* HfSiO4 (I41/amd), Ru migration by the interstitial mechanism, path: the lowest for long-range travel along one line, charge +1: PBEsol (remark: a change of spin could lower the barrier; the supercell may bias an open shell's anisotropy; not checked against measurements) slope of the migration barrier with tensile biaxial strain in the (001) plane -68 meV/%, slope of the migration barrier with tensile strain under uniaxial stress along [100] -32 meV/%